First-principles data

| formula | space group | case | method | remark | result |
|---|---|---|---|---|---|
| CuCd2GaSe4 | #121 | - | GW (G0W0@r2SCAN) | - | VBM quasiparticle weight Z 0.70; CBM quasiparticle weight Z 0.79 |
| NaPbVO5 | #15 | - | HSE06 | - | calculated energy band gap 2.85 eV |
| K3Sr2PaS6 | #12 | - | r2SCAN+rVV10 | - | avg. Bader vol. (K) 21.5 Å³; avg. Bader vol. (Sr) 18.9 Å³; avg. Bader vol. (Pa) 18.9 Å³; avg. Bader vol. (S) 35.6 Å³ |
| BaSrZnSe3 | #62 | - | HSE06 | - | calculated minimum direct band gap 2.78 eV; calculated band gap with SOC 2.66 eV; calculated min. direct gap (incl. SOC) 2.66 eV |
| Ti8ZnC4 | #12 | - | r2SCAN | - | N_3d(EF) of Ti in states/(eV·Ti atom) 0.80; N_3d(EF) of Zn in states/(eV·Zn atom) 0.012; N_2p(EF) of C in states/(eV·C atom) 0.052 |
| ScZnSn | P63/mmc | - | r2SCAN | - | avg. Bader vol. (Sc) 12.9 Å³; avg. Bader vol. (Zn) 18.0 Å³; avg. Bader vol. (Sn) 28.5 Å³ |
| Y2Ni3GaSi4 | #115 | - | r2SCAN | - | average interband ε₂ between 800 and 2500 nm 22 |
| Y3Mg2 | #167 | - | r2SCAN | - | calculated energy band gap 0.00 eV |
| C8H7CoN3O2S2 | #2 | - | HSE06 | - | calculated minimum direct band gap 3.59 eV |
| Ba2SrTe2 | P4/mbm | - | r2SCAN+rVV10 | - | dNN(Sr–Te) 3.44 angstrom; dNN(Ba–Te) 3.46 angstrom |
| NiCu5Al2 | P4/mmm | - | r2SCAN | - | C_abs/V of a small sphere in water (400–700 nm) 23 μm²/μm³; C_abs/V of a small sphere in water (700–1350 nm) 3.5 μm²/μm³ |
| RbCr2Cl6 | #162 | - | r2SCAN+U+rVV10 | - | saturation magnetic polarisation Js 0.33 T |
| NiRhCuSb | #216 | Sb-121 Mossbauer data | r2SCAN | - | δIS (Sb, rel. to InSb) 3.44 mm/s; Sb Mössbauer quadrupole coupling constant e²qQ 0.00 mm/s |
| silver(II) disulfate | #2 | - | r2SCAN | - | avg. Bader vol. (Ag) 16.2 Å³; avg. Bader vol. (S) 3.8 Å³; avg. Bader vol. (O) 16.1 Å³ |
| TaNi4Al3 | #166 | - | r2SCAN | - | interband contribution to ε2 at 0.5 eV 43; interband contribution to ε2 at 0.75 eV 33; interband contribution to ε2 at 1 eV 27; interband contribution to ε2 at 1.25 eV 23; interband contribution to ε2 at 1.5 eV 23; interband contribution to ε2 at 2 eV 15 |
| NiCu3 | #225 | - | r2SCAN | elastically unstable | density 9.27 g/cm³ |